Computed values

| Formula | Space group | Functional | Remark | Result |
|---|---|---|---|---|
| Zn3SeS2 | Cc | DFT-r2SCAN | signs depend on the cell's orientation | piezoelectric stress coefficient (e31) 0.05 C/m²; piezoelectric stress coefficient (e32) 0.05 C/m²; piezoelectric stress coefficient (e33) -0.09 C/m²; piezoelectric stress coefficient (e35) 0.00 C/m² |
| KSbP2Se6 | P21 | r²SCAN+rVV10 and r²SCAN | signs depend on the cell's orientation | piezoelectric stress coefficient (e34) -0.05 C/m²; piezoelectric stress coefficient (e36) -0.08 C/m² |
| Ag3BiS3 | R3c | DFT-r2SCAN | signs depend on the cell's orientation | piezoelectric stress coefficient (e15) -0.27 C/m²; piezoelectric stress coefficient (e22) -0.33 C/m²; piezoelectric stress coefficient (e31) -0.31 C/m²; piezoelectric stress coefficient (e33) -0.83 C/m² |
| Ca2MgAs2 | Cmc21 | r²SCAN+rVV10 and r²SCAN | signs depend on the cell's orientation | piezoelectric stress coefficient (e15) 0.04 C/m²; piezoelectric stress coefficient (e24) -0.21 C/m²; piezoelectric stress coefficient (e31) 0.17 C/m²; piezoelectric stress coefficient (e32) -0.40 C/m²; piezoelectric stress coefficient (e33) 0.52 C/m² |
| Sr2BiVO6 | Cmc21 | DFT-r2SCAN | signs depend on the cell's orientation | piezoelectric stress coefficient (e15) -0.05 C/m²; piezoelectric stress coefficient (e24) -0.17 C/m²; piezoelectric stress coefficient (e31) 0.13 C/m²; piezoelectric stress coefficient (e32) 0.32 C/m²; piezoelectric stress coefficient (e33) 0.21 C/m² |
| MgCdSi2P4 | I-4 | DFT-r2SCAN | signs depend on the cell's orientation | piezoelectric stress coefficient (e14) 0.16 C/m²; piezoelectric stress coefficient (e15) 0.03 C/m²; piezoelectric stress coefficient (e31) 0.06 C/m²; piezoelectric stress coefficient (e36) 0.13 C/m² |
| Cu8Fe2O5(PO4)4 | C2 | r²SCAN+U and HSE06 | signs depend on the cell's orientation | piezoelectric stress coefficient (e14) -0.15 C/m²; piezoelectric stress coefficient (e16) -0.06 C/m²; piezoelectric stress coefficient (e21) -0.08 C/m²; piezoelectric stress coefficient (e22) -0.15 C/m²; piezoelectric stress coefficient (e23) -0.01 C/m²; piezoelectric stress coefficient (e25) -0.07 C/m² |
| Na2MnSiO4 | Pc | r²SCAN+U and HSE06 | signs depend on the cell's orientation | piezoelectric stress coefficient (e11) -0.82 C/m²; piezoelectric stress coefficient (e12) 0.38 C/m²; piezoelectric stress coefficient (e13) 0.43 C/m²; piezoelectric stress coefficient (e15) 0.02 C/m²; piezoelectric stress coefficient (e24) 0.00 C/m²; piezoelectric stress coefficient (e26) 0.30 C/m² |
| Ba3As4 | Fdd2 | r²SCAN+rVV10 and r²SCAN | signs depend on the cell's orientation | piezoelectric stress coefficient (e15) -0.08 C/m²; piezoelectric stress coefficient (e24) 0.01 C/m²; piezoelectric stress coefficient (e31) -0.07 C/m²; piezoelectric stress coefficient (e32) -0.05 C/m²; piezoelectric stress coefficient (e33) -0.13 C/m² |
| SrIrTeO6 | P312 | r²SCAN and HSE06 | signs depend on the cell's orientation | piezoelectric stress coefficient (e14) -0.04 C/m²; piezoelectric stress coefficient (e22) -0.10 C/m² |
| Gd2MoO6 | I-42m | r²SCAN and HSE06 | signs depend on the cell's orientation | piezoelectric stress coefficient (e14) -0.76 C/m²; piezoelectric stress coefficient (e36) -0.19 C/m² |
| CaLaAsTe | R3m | r²SCAN+rVV10 and r²SCAN | signs depend on the cell's orientation | piezoelectric stress coefficient (e15) -0.13 C/m²; piezoelectric stress coefficient (e22) 0.10 C/m²; piezoelectric stress coefficient (e31) -0.07 C/m²; piezoelectric stress coefficient (e33) 0.10 C/m² |
| Zr2TiPd4Sb4 | I-42m | DFT-r2SCAN | signs depend on the cell's orientation | piezoelectric stress coefficient (e14) -0.01 C/m²; piezoelectric stress coefficient (e36) 0.02 C/m² |
| BaCu2SnS4 | C2 | DFT-r2SCAN | signs depend on the cell's orientation | piezoelectric stress coefficient (e14) 0.17 C/m²; piezoelectric stress coefficient (e16) -0.12 C/m²; piezoelectric stress coefficient (e21) -0.15 C/m²; piezoelectric stress coefficient (e22) -0.15 C/m²; piezoelectric stress coefficient (e23) -0.07 C/m²; piezoelectric stress coefficient (e25) 0.20 C/m² |
| MgCdTe2 | P-4m2 | r²SCAN+rVV10 and r²SCAN | signs depend on the cell's orientation | piezoelectric stress coefficient (e15) -0.12 C/m²; piezoelectric stress coefficient (e31) -0.13 C/m² |
| CdInPS | R3m | r²SCAN+rVV10 and r²SCAN | signs depend on the cell's orientation | piezoelectric stress coefficient (e15) -0.11 C/m²; piezoelectric stress coefficient (e22) -0.14 C/m²; piezoelectric stress coefficient (e31) -0.08 C/m²; piezoelectric stress coefficient (e33) 0.28 C/m² |